Calculated properties

adsorbate-free Co(0001), surface Co atom (bonded to 9 Co, and to C of the adsorbate; 0.1 Å above the adsorbate-free surface's top heavy atom; one of 3 alike) beside intact adsorbed CO, surface concentration Γ = 1.19 nm⁻² by r²SCAN ΔSCF on r²SCAN+rVV10 geometries (remark: about the mean of a spin-split line) → Co 2p3/2 BE shift from the substrate signal -0.08 eV, initial-state term of ΔE_B(Co 2p3/2) relative to the substrate line -0.15 eV, Co 2p3/2 final-state shift vs. the substrate line 0.07 eV